Calculated properties

1. In1 Sn1 V6 [Pm$\bar{3}$], (211) slab: r2SCAN meta-GGA specific surface energy 1.96 J/m²
2. La3BiS3 [R3c], (01-12) surface: r2SCAN+rVV10 specific surface energy 0.85 J/m²
3. MgTi4Fe2 [I4/mmm], (001) surface: r2SCAN meta-GGA specific surface energy 1.67 J/m²
4. Hg1 S4 Y2 [I$\bar{4}$m2], (101) slab: r2SCAN+rVV10 specific surface energy 0.82 J/m²
5. Cu7 Ge8 S24 Sb5 [P1], (011) slab: r2SCAN+rVV10 (remark: may be polar) specific surface energy 0.43 J/m²
6. Y3CuTe5 [Cm], (100) surface, another cut: r2SCAN meta-GGA (remark: perhaps lowered by a distortion) specific surface energy 0.36 J/m²
7. Cd1 Cu1 In1 Mg1 Se4 [I$\bar{4}$], (101) slab: r2SCAN+rVV10 specific surface energy 0.70 J/m²
8. TaMn2Fe6 [Cmc21], (001) surface: r2SCAN meta-GGA specific surface energy 2.33 J/m²
9. Al2 Mn1 [Immm], (031) slab: r2SCAN meta-GGA specific surface energy 1.30 J/m²
10. Cd1 Cs2 I6 Sr1 [I4/m], (121) slab: r2SCAN+rVV10 specific surface energy 0.26 J/m²
11. Ga1 I4 Li1 [P2$_1$/c], (100) slab: r2SCAN+rVV10 specific surface energy 0.16 J/m²
12. H2 In1 O4 Tl1 [R$\bar{3}$m], (0001) slab: r2SCAN+rVV10 specific surface energy 0.55 J/m²